DFT results

Q: What does GGA-PBEsol give for NaLiAl2Se4 in I-4?
A: The density is 3.363 g/cm³, the mean distance to the nearest neighbour is 2.473 Å, the lattice constant a is 6.274 Å, the lattice constant c is 10.03 Å, the mean distance from Li to its 4 nearest neighbours is 2.636 Å and the mean distance from Na to its 4 nearest neighbours is 2.810 Å.

Task: estimate the r²SCAN result for AgHg2GaS4 in I-42m.
Answer: density 6.174 g/cm³, mean distance to the nearest neighbour 2.393 Å, lattice constant a 5.842 Å, lattice constant c 11.14 Å and mean distance from S to its 4 nearest neighbours 2.497 Å

Q: What does r²SCAN give for Ta2V3Re6Si in Amm2?
A: The density is 15.77 g/cm³, the mean distance to the nearest neighbour is 2.639 Å, the lattice constant a is 6.162 Å, the lattice constant b is 4.343 Å, the lattice constant c is 13.07 Å and the mean distance from V to its 8 nearest neighbours is 2.661 Å.

Task: estimate the HSE result for Ti4Mn4Co4Sn3Ge in P-43m.
Answer: density 8.523 g/cm³, mean distance to the nearest neighbour 2.545 Å, lattice constant a 5.940 Å, mean distance from Ge to its 8 nearest neighbours 2.518 Å and mean distance from Sn to its 8 nearest neighbours 2.591 Å